1. Ta$_2$O$_5$ (space group Cmmm), under uniaxial strain of +2% in the [010] direction: DFT (PBE) longest distance from Ta to its first shell of neighbours 2.279 Å, mean transverse strain -0.563 %